Calculated properties

When GaMgNiPd (F-43m, #216) is calculated with r²SCAN, the reflectance (450 nm) is 47 %, the reflectance (550 nm) is 47 %, the reflectance (633 nm) is 50 % and the reflectance (650 nm) is 53 %.
When Ac2InNaS5 (Cmc21, #36) is calculated with r²SCAN, the electrons per atom (filled shells, S 3p) is 4.7 and the band centre from the valence band top (filled shells, S 3p) is -1.79 eV.
We ran r2SCAN+U on Ca3Fe3SbSi2O14 (P321) and found that its electrons per atom (filled shells, Fe 3d) is 5.7, its band centre from the valence band top (filled shells, Fe 3d) is -5.09 eV, its electrons per atom (filled shells, Sb 5s) is 0.7, its band centre from the valence band top (filled shells, Sb 5s) is -7.60 eV, its electrons per atom (filled shells, Sb 5p) is 1.0 and its band centre from the valence band top (filled shells, Sb 5p) is -4.33 eV.
When F5KPd (C2/c, #15) is calculated with r2SCAN with spin–orbit coupling, the r2SCAN gap with the coupling is 1.07 eV.
When Sr2HgBiAs (P21/m) is calculated with r2SCAN+rVV10, the calculated band gap with spin-orbit coupling is 0.07 eV.
When Co4MgP2 (P42/mnm, #136) is calculated with r²SCAN, the width of hyperbolic range is 0.00 eV and the mean interband ε2 from 800 to 2500 nm is 44.
When F9K3NaPd2 (P-3m1, #164) is calculated with r²SCAN, the electron density of states mass is 5.8 m_e, the effective density of conduction states at 300 K is 3.5e+20 per cm³, the distance to the next conduction band of its spin is 0.59 eV, the hole mass is 50 m_e, the hole density of states mass is 16 m_e and the effective density of valence states at 300 K is 1.6e+21 per cm³.
When C11H8N2 (Cc, #9) is calculated with r2SCAN+rVV10, the hole mass (along b) is 2.4 m_e and the hole mass (along c) is 11 m_e.
We ran r2SCAN+rVV10 on Na2PaSe4Y (P2/m, #10) and found that its net magnetic moment is 0.0 μB/atom.
We ran r2SCAN+rVV10 on paraelectric thiourea (CH4N2S) and found that its field gradient Vzz (S) is 21.8 ×10²¹ V/m², its field gradient's asymmetry (S) is 0.32, its quadrupole coupling size (S) is 36.7 MHz and its highest NQR line (S) is 18.6 MHz.
When CuF12V2 (P-1, #2) is calculated with HSE, the sizes of the largest moments within atomic spheres (Cu) is 0.83 μB.
When Pd2Te2Se (P21/m) is calculated with r²SCAN, the absorption of a small sphere in water (400 to 700 nm) is 21 μm²/μm³ and the absorption of a small sphere in water (700 to 1350 nm) is 4.4 μm²/μm³.
When CdF6LiMg (P42nm, #102) is calculated with HSE, the calculated band gap is 0.0 eV.
When Cs2F6PuRb (Fm-3m, #225) is calculated with r2SCAN+U, the volume is 24 Å³/atom.
We ran r2SCAN+rVV10 on C6H7BrO3 (P212121, #19) and found that its electron mass (along c) is 1.6 m_e, its electron mass (along b) is 2.4 m_e and its electron mass (along a) is 8.0 m_e.
We ran r²SCAN on NiYZn4 (P-6m2, #187) and found that its plasma frequency is 4.71 eV, its rms Fermi velocity is 5.05 ×10⁵ m/s, its resistivity times mean free path is 12.2 ×10⁻¹⁶ Ω m², its lowest plasma frequency is 4.33 eV, its highest plasma frequency is 5.39 eV and its resistivity times mean free path along best axis is 10.0 ×10⁻¹⁶ Ω m².